Simulation summary

[r2SCAN meta-GGA] CeSi₂ (cerium disilicide) in I4₁/amd, (1 1 0) slab, t_film = 7.1 Å (remark: doubtful: the average over energy may be far from the value at the Fermi level itself, and can even change the other way): density of states within about 0.2 eV of the Fermi level = 1.678 states/eV per atom
[MACE-MPA-0 (machine-learned potential)] Sn₂Si₉C in P3m1, Co at the Si position (site 6 of 9), 1 out of 27: substitution energy = 0.87 eV
[HSEsol] Fe4Co3 in R-3m, (0001) surface, 17.0 Å film: theoretical band gap = 0.00 eV
[r2SCAN+D4] BiTeO₄ in P1, Sb at the Te position (3-fold site), 1 out of 8: substitution energy = 0.19 eV
[PET-OMat-S (machine-learned potential)] 2H-chromium disulfide, neutral S self-interstitial, 24-site supercell, μ_Cr at the Cr-rich limit (remark: doubtful: it includes the strain energy of another functional's geometry): formation energy = 3.18 eV
[DFT (PBEsol)] BaPt2Zn4 in P42/mnm, (100) surface, 11.8 Å film: surface energy = 1.27 J/m²
[DFT (PBEsol)] Ca2InBi5 in I4/mmm, neutral Bi vacancy (next to 8 Bi and 4 Ca), 32-atom cell, from the pure elements: formation energy = 0.42 eV
[SevenNet-l3i5 (machine-learned potential)] PtPdSe₄ in C2/m (remark: doubtful: it includes the strain energy of another functional's geometry): formation energy = -0.32 eV per atom
[r2SCAN+rVV10] V₅Cr in Cmmm: density of states within about 0.2 eV of the Fermi level = 1.339 states/eV per atom
[PET-MAD-S 1.6+D3(BJ) (machine-learned potential)] HfZr2TiS8 in Pm, sheet, 1 layer: cleavage energy = 0.37 J/m²
[HSE06 hybrid DFT] SrNiGe2 in R-3m, (11-20) surface, 6.0 Å film: work function = 3.44 eV
[r2SCAN meta-GGA] Cr₂TiNbN₄ in P1: density of states within about 0.4 eV of the Fermi level = 0.275 states/eV per atom, largest spin moment on one atom = 2.607 μB
[r2SCAN meta-GGA] CsCuS in Cmcm, neutral vacancy on the Cs sublattice, 36-site supercell: largest spin moment on one atom = 0.077 μB
[HSE06 hybrid DFT] tetragonal gadolinium molybdate, N at the O position (site 3 of 4), 1 out of 24 (remark: doubtful: it includes the strain energy of another functional's geometry): substitution energy = 5.20 eV
[MACE-MPA-0 (machine-learned potential)] Zn₄Ge₄Te₃Se in P3m1: volume = 23.0 Å³ per atom
[HSE06 hybrid DFT] K₃OBr(1 0 0) surface in P4/mbm, t_film = 10.9 Å: electron affinity = 0.74 eV
[r2SCAN meta-GGA] Ti₂RuPt₅ in Pbam, neutral vacancy on the Pt sublattice (site 3 of 3), 32-atom supercell, referenced to the pure elements: formation energy = 2.38 eV
[HSE06 hybrid DFT] MgZnO2 in P-4m2, (100) surface, 8.1 Å film: surface energy = 1.21 J/m²
[rev-vdW-DF2] Ba₂AuO₂I(112̄0) surface in R3̄m, t_film = 6.5 Å: electron affinity = 2.32 eV
[HSE06 hybrid DFT] V₄WIr₅(1 1 0) surface in P4/mmm, t_film = 5.8 Å (remark: doubtful: it includes the strain energy of another functional's geometry): surface energy = 3.45 J/m²
[SOGGA] Cu2GaAl3 in P-4m2, neutral Al vacancy (site 2 of 3), 48-atom cell: density of states within about 0.4 eV of the Fermi level = 0.337 states/eV per atom
[r2SCAN+SOC] Ga₆P₂AsSb₃ in P1, neutral vacancy on the P sublattice (site 2 of 2), 24-atom supercell, referenced to the pure elements (remark: doubtful: it includes the strain energy of another functional's geometry): formation energy = 3.00 eV
[r2SCAN+rVV10+SOC] BaAg2Bi2 in P-1, Pb substituting for Ag (6-fold site), 1 in 12 (remark: doubtful: it includes the strain energy of another functional's geometry): substitution energy = 0.52 eV
[EAM (force field)] Ni2Cu in I41/amd, (001) surface, 10.5 Å film: surface energy = 2.84 J/m²
[HSEsol] MgZnGa in P-6m2, (11-20) surface, 10.8 Å film: work function = 4.30 eV
[DFT (PBEsol)] Y₃CuAl₃Ge₂(101̄0) surface in P6̄2m, t_film = 12.0 Å: density of states within about 0.2 eV of the Fermi level = 0.468 states/eV per atom
[optB86b-vdW] melilite-type Ba₂CuGe₂O₇: largest spin moment on one atom = 0.605 μB
[SevenNet-l3i5 (machine-learned potential)] TaZn₃ in P6₃/mmc: formation energy = -0.01 eV per atom
[DFT-LDA] Ni2AuInSb in P3m1, (11-20) surface, 6.3 Å film (remark: doubtful: it includes the strain energy of another functional's geometry): surface energy = 1.40 J/m²
[r2SCAN meta-GGA] RbMgSbBr₆ in P312: lattice constant a = 7.110 Å, lattice constant c = 7.641 Å
[DFT (PBEsol)] La₂SnO(0 0 1) surface in P4/nmm, t_film = 9.2 Å: density of states within about 0.2 eV of the Fermi level = 0.256 states/eV per atom
[DFT-LDA] ScIn₄AlN₆ in P3m1, Cd at the In position (site 4 of 4), 1 out of 16 (remark: doubtful): net spin moment of the cell = 0.250 μB, largest spin moment on one atom = 0.050 μB